Crystal; Space group; Method; Calculated electronic band gap [eV]
Ba4AsI2Cl; P2/m; hybrid DFT (HSE06); 0.00
Ba3RhPt6B2; R-3m; DFT (r2SCAN); 0.00